DFT results

Calculations on LiIn (Fd-3m) with B3LYP yield a ΔH$_f$ of -0.35 eV/atom. Calculations on ZnIn$_2$Te$_4$ (I$\bar{4}$, #82) with RPBE yield a ΔH$_f$ of -0.41 eV/atom. Calculations on La$_{10}$OSe$_{14}$ (I4$_1$/acd, #142) with revPBE+D3 yield a ΔH$_f$ of -2.20 eV/atom. Calculations on vacancy-ordered double perovskite Cs$_2$SnI$_6$ with SCAN yield a ΔH$_f$ of -1.02 eV/atom. With vdW-DF3-opt2, we obtain for Na$_2$ZnGe$_2$S$_6$ (Cc, #9) a ΔH$_f$ of -0.74 eV/atom. Measurements on Sr3(PO4)2 (R-3m) find a formation enthalpy of -987.3 kcal/mol (298 K). Calculations on alpha-Sr3(PO4)2 (R-3m) with revPBE yield a ΔH$_f$ of -2.71 eV/atom. With RPBE, we obtain for NaV2O5 (Pmmn) a ΔH$_f$ of -2.25 eV/atom. Experiment gives NaVO3 (C2/c) a formation enthalpy of -1145.8 kJ/mol (298 K). Calculations on α-NaVO3 (C2/c) with hybrid DFT (HSE06) yield a ΔH$_f$ of -2.38 eV/atom. With r2SCAN+D4, we obtain for CsCuS$_6$ (P$\bar{1}$, #2) a ΔH$_f$ of -0.40 eV/atom. Calculations on B11 ZrAg with PBE0 yield a ΔH$_f$ of -0.13 eV/atom. With HSEsol, we obtain for Co$_2$B (I4/mcm, #140) a ΔH$_f$ of -0.09 eV/atom. With PBE+D3, we obtain for Cs$_2$AgVS$_4$ (Fddd, #70) a ΔH$_f$ of -0.99 eV/atom.